Computed values

hexagonal La2O3 in P-3m1, Y on La's site next to Y on La's site, charge -1, spin 1/2, about C1 symmetry, nucleus: La with 7 O at 2.31 to 2.74 Å, 3.97 Å from the atom with the most spin by HSE06 (remark: the defect's images may have set the spin's place) -> Voronoi spin population of the atom 0.006 electrons, d-projected spin magnetization within the atom's PAW sphere 0.003 electrons, f-orbital spin population in the atom's PAW sphere 0.002 electrons
GaAs, pair made of a gallium antisite on the arsenic site and a missing arsenic atom (Ga_{As}–v_{As}), charge 0, spin 1/2, about C1 symmetry, nucleus: Ga with 3 As at 2.50 to 2.63 Å and 1 Ga at 2.80 Å, 5.2 Å from the atom with the most spin by PBEsol on HSE06 geometries -> Voronoi spin population of the atom -0.001 electrons
baddeleyite-type HfO2, pair made of a tungsten atom occupying a hafnium lattice site and a zirconium atom occupying a hafnium lattice site (W_{Hf}–Zr_{Hf}), charge 0, spin 1, about C1 symmetry, nucleus: Zr with 7 O at 2.04 to 2.27 Å, part of the defect, 3.91 Å from the atom with the most spin by DD-PBE0 on HSE06 geometries -> Voronoi spin population of the atom 0.014 electrons
α-quartz SiO2, pair made of a phosphorus atom occupying a silicon lattice site and a sulfur atom occupying an oxygen lattice site (P_{Si}–S_{O}), charge 0, spin 1/2, about C1 symmetry, nucleus: Si with 4 O at 1.61 to 1.63 Å, 3.09 Å from the atom with the most spin by r2SCAN on HSE06 geometries (remark: this charge is never the stable one) -> Voronoi spin population of the atom 0.004 electrons
4H-SiC, pair made of a vanadium atom occupying a silicon lattice site and a missing silicon atom, 4H polytype, charge -2, spin 1/2, on the hexagonal site of Si and the quasi-cubic site of Si, about C1 symmetry, nucleus: Si with 4 C at 1.83 to 1.91 Å, 1.83 Å from the atom with the most spin, the higher in isotropic coupling's size of 2 such by HSE06 (remark: the ground state is unsure) -> Voronoi spin population of the atom 0.009 electrons, N_s↑ − N_s↓ in the atom's PAW sphere -0.003 electrons, p-orbital spin population in the atom's PAW sphere -0.006 electrons, d-projected spin magnetization within the atom's PAW sphere 0.011 electrons
zircon-type HfSiO4, lanthanum atom occupying a hafnium lattice site (La_{Hf}), charge 0, spin 1/2, about C1 symmetry, nucleus: Si with 4 O at 1.61 to 1.66 Å, 2.85 Å from the atom with the most spin by r2SCAN on HSE06 geometries (remark: the defect's images may have set the spin's place) -> Voronoi spin population of the atom -0.004 electrons
zinc-blende SiGe in F-43m, Sn on Ge's site next to a vacancy of Si, an ordered alloy, charge +1, spin 1/2, about Cs symmetry, nucleus: Ge with 3 Si at 2.40 to 2.43 Å, with the most spin by PBEsol on HSE06 geometries (remark: sensitive to the k-mesh) -> Voronoi spin population of the atom 0.191 electrons
AlN, pair made of a silicon atom occupying an aluminum lattice site and a zirconium atom occupying an aluminum lattice site (Si_{Al}–Zr_{Al}), charge +1, spin 1/2, about C1 symmetry, nucleus: Zr with 5 N at 2.03 to 2.73 Å, part of the defect and with the most spin by r2SCAN on HSE06 geometries -> Voronoi spin population of the atom 0.601 electrons
GaP, pair made of a nitrogen atom occupying a phosphorus lattice site and a sulfur atom occupying a phosphorus lattice site (N_{P}–S_{P}), charge 0, spin 1/2, about Cs symmetry, nucleus: P with 4 Ga at 2.35 to 2.43 Å, 2.43 Å from the atom with the most spin, mean of 2 alike by PBEsol on HSE06 geometries (remark: this charge is never the stable one) -> Voronoi spin population of the atom 0.039 electrons
cassiterite (SnO2), rhodium atom occupying a tin lattice site (Rh_{Sn}), charge +1, spin 1, about D2h symmetry, nucleus: O with 1 Rh at 1.95 Å and 2 Sn at 2.14 Å, 1.95 Å from the atom with the most spin, mean of 2 alike by r2SCAN on HSE06 geometries -> Voronoi spin population of the atom 0.153 electrons
ordered Hf0.5Zr0.5O2 in No. 7, pair made of a silicon atom occupying a hafnium lattice site and an oxygen interstitial (Si_{Hf}–O_{i}), polar orthorhombic phase, Hf and Zr in alternate (001) planes, charge -1, spin 1/2, about C1 symmetry, nucleus: Hf with 7 O at 2.04 to 2.22 Å, 3.42 Å from the atom with the most spin by r2SCAN on HSE06 geometries (remark: this charge is never the stable one) -> Voronoi spin population of the atom 0.004 electrons
monoclinic ZrO2 in No. 14, pair made of a tantalum atom occupying a zirconium lattice site and an yttrium atom occupying a zirconium lattice site (Ta_{Zr}–Y_{Zr}), charge +1, spin 1/2, about C1 symmetry, nucleus: Y with 7 O at 2.18 to 2.36 Å, part of the defect, 2.36 Å from the atom with the most spin by DD-PBE0 on HSE06 geometries -> Voronoi spin population of the atom -0.005 electrons
GaN, pair made of a fluorine atom occupying a nitrogen lattice site and an indium atom occupying a gallium lattice site (F_{N}–In_{Ga}), charge +1, spin 1/2, about Cs symmetry, nucleus: Ga with 4 N at 1.93 to 1.95 Å, 3.26 Å from the atom with the most spin, mean of 2 alike by PBEsol on HSE06 geometries (remark: this charge is never the stable one) -> Voronoi spin population of the atom 0.006 electrons
beta-Si3N4 in P63/m, Rh on Si's site, charge -2, spin 3/2, about Cs symmetry, nucleus: Si with 4 N at 1.64 to 1.76 Å, 3.08 Å from the atom with the most spin, mean of 2 alike by HSE06 -> Voronoi spin population of the atom 0.014 electrons, N_s↑ − N_s↓ in the atom's PAW sphere 0.001 electrons, p-orbital spin population in the atom's PAW sphere 0.004 electrons, d-projected spin magnetization within the atom's PAW sphere 0.005 electrons
Ge, indium-vacancy complex (In_{Ge}–v_{Ge}), at the measured lattice, charge -2, spin 1/2, about C2h symmetry, nucleus: Ge with 4 Ge at 2.45 to 2.49 Å, 4.61 Å from the atom with the most spin, mean of 2 alike by DD-PBE0 on HSE06 geometries (remark: probably depends on the cell's size; sensitive to the k-mesh) -> Voronoi spin population of the atom -0.001 electrons
monoclinic Ga2O3, oxygen divacancy (v_{O}–v_{O}), charge +1, spin 1/2, on the O site with 3 Ga at a mean 1.91 Å and the O site with 3 Ga at a mean 1.87 Å, about C1 symmetry, nucleus: Ga with 2 O at 1.90 to 1.92 Å and 1 Ga at 2.56 Å, with the most spin by HSE06 (remark: this charge is never the stable one) -> Voronoi spin population of the atom 0.303 electrons, N_s↑ − N_s↓ in the atom's PAW sphere 0.019 electrons, p-orbital spin population in the atom's PAW sphere 0.097 electrons, d-projected spin magnetization within the atom's PAW sphere 0.007 electrons